DFT results

MACE-MPA-0 (machine-learned potential) run on HfSn₂GeSi₂N₈ (Pm) finished: maximum phonon frequency at Γ (simulation cell) = 857.6 1/cm